DFT results

We ran DFT (PBEsol) on TaO4Cl in P21, #4 and found that its total (electronic + ionic) dielectric constant is 31.1.
We ran DFT (r2SCAN) on NaVMoO6 (sodium vanadium molybdenum oxide) in P3, #143 and found that its total (electronic + ionic) dielectric constant is 19.6.
We ran r2SCAN+rVV10 on CsInTe2 (cesium indium telluride) in I4/mcm, #140 and found that its total (electronic + ionic) dielectric constant is 8.8.
We ran r2SCAN+rVV10 on Sr2ZnAs2 (strontium zinc arsenide) in Pmmn, #59 and found that its total (electronic + ionic) dielectric constant is 18.3.
We ran DFT (r2SCAN) on BeB2Se4 in I-42m, #121 and found that its total (electronic + ionic) dielectric constant is 8.7.
We ran r2SCAN+rVV10 on hexagonal LaBr3 and found that its total (electronic + ionic) dielectric constant is 9.3.
When KNaAl2O4 (potassium sodium aluminum oxide) in I-4, #82 is calculated with DFT (r2SCAN), the total (electronic + ionic) dielectric constant is 8.6.
When Lu2TiO5 (lutetium titanium oxide) in P-1, #2 is calculated with DFT (r2SCAN), the total (electronic + ionic) dielectric constant is 18.1.